Simulation summary

| Formula | Space group | System | Method | Remark | Quadrupole coupling eQVzz/h of ¹¹⁵In [MHz] | Net spin on the atom (in its Voronoi cell) [electrons] |
|---|---|---|---|---|---|---|
| GaInO4Zn | P2/m | Ga vacancy, Ga and Zn ordered in rows, charge -2, spin 1/2, about Cs symmetry, nucleus: In with 6 O at 2.10 to 2.25 Å, 3.49 Å from the atom with the most spin | PBEsol on HSE06 geometries | this charge is never the stable one; a lower, rearranged state exists; the state is in doubt | 190 | -0.001 |